GaTaO4 (gallium orthotantalate) (Cmmm) by TASK => effective mass of electrons 0.72 m₀
ordered In0.5Al0.25Ga0.25P0.5Sb0.5 (Cm) by MGGAC => effective mass of electrons 0.34 m₀
Cu2ZnBr4 (I-42m) by r2SCAN => effective mass of electrons 0.27 m₀
BaAlGaO4 (Cc) by r²SCAN+D4 => effective mass of electrons 0.43 m₀